DFT results

* Au2Ga5 [C2/c]: GGA-PBEsol minimum atomic pair distance r_min 2.556 Å
* Y2Ta2C3 [C2/m, #12]: r²SCAN minimum atomic pair distance r_min 2.138 Å
* Ge3SSeTe [Cm, #8]: GGA-PBEsol minimum atomic pair distance r_min 2.515 Å
* FePd6Zn5 [C2/m, #12]: r²SCAN minimum atomic pair distance r_min 2.617 Å
* YAu3Ga2 [C2/m, #12]: r²SCAN minimum atomic pair distance r_min 2.545 Å
* CdSbSe2I [C2/m, #12]: HSE minimum atomic pair distance r_min 2.586 Å
* CrCo5 [Cm, #8]: GGA-PBEsol (remark: doubtful) minimum atomic pair distance r_min 2.410 Å
* SrAuSbTe3 [P2_1/m, #11]: HSE minimum atomic pair distance r_min 2.867 Å
* CrTi2Te4 [C2/m, #12]: GGA-PBEsol minimum atomic pair distance r_min 2.678 Å
* NiCu6 [C2/m, #12]: GGA-PBEsol minimum atomic pair distance r_min 2.488 Å
* WVO4 [Pmn2_1, #31]: r²SCAN (remark: doubtful) minimum atomic pair distance r_min 1.828 Å
* HoH2O2Cl [P21/m]: GGA-PBEsol minimum atomic pair distance r_min 0.982 Å